Calculated properties

Calculations on LaAlO3/LaAl0.75Y0.25O3 (substrate: LaAlO3(001)) with a dielectric-dependent hybrid with spin–orbit coupling (remark: this method failed a lab check: barrier for electrons) yield a barrier height for electrons going from LaAlO3 to LaAl0.75Y0.25O3 of 0.352 eV. Calculations on InGaP (In content 56.25%)/AlAs (substrate: GaAs(110)) with HSE06 with spin–orbit coupling yield a barrier height for electrons going from In0.5625Ga0.4375P to AlAs of -0.00334 eV, a barrier height for holes going from In0.5625Ga0.4375P to AlAs of 0.122 eV, a computed band gap E_g of In0.5625Ga0.4375P of 1.85 eV and a computed band gap E_g of AlAs of 1.97 eV.